Q: What does DFT (r2SCAN) give for monoclinic ordered NiSi0.25Ge0.75 [Pm, no. 6] (ε_biax = +3% in the (010) plane, all other strains zero)?
A: The electronic density of states near the Fermi level (within about 0.2 eV) is 0.302 states/eV per atom and the mean biaxial stress (tension positive) is 8.737 GPa.

Q: What does HSE06+D3(BJ) give for Sn4Se5S3 [Pm]?
A: The V/N is 23.7 Å3/atom.